compound	space group	system	theory	result
trigonal AlIn₅P₅Sb	P3m1, #156	uniaxial strain ε = +1% along [11̄00]	vdW-DF2	energy relative to the unstrained cell 0.599 meV/atom; uniaxial stress, positive in tension 0.677 GPa
Ir3Pt2Al5	P4/mmm	+2% biaxial strain in the (001) plane	MACE-MPA-0 (machine-learned potential)	energy relative to the unstrained cell 5.058 meV/atom; mean in-plane stress, positive in tension 2.541 GPa